intermetallic LaAuCu4 (F-43m, No. 216), Cd-for-Au substitution, sublattice concentration 1/4 by LDA → DOS near E_F (about ±0.4 eV) 0.446 states/eV per atom
titanium vanadium silicide Ti2V3Si4 (P21/c, No. 14) by HSE06 → DOS near E_F (about ±0.4 eV) 0.360 states/eV per atom